Calculations on an isolated sheet of CdMnCl₄ (+2% uniaxial strain in its plane, at right angles to a shortest lattice vector) with DFT (PBEsol) yield a net spin moment of 0.83 μ_B/atom.
Calculations on CrSe (F-43m) with DFT (r2SCAN) yield a net spin moment of 2.00 μ_B/atom.
With revPBE, we obtain for Co₃Pt₃Ni₂ (R3m, no. 160) a net spin moment of 0.96 μ_B/atom.
Calculations on Mn₃Ru₃In₂C₂ (P4mm, no. 99) (+1.2% shear strain between [001] and [110]) with DFT (PBEsol) yield a net spin moment of 0.70 μ_B/atom.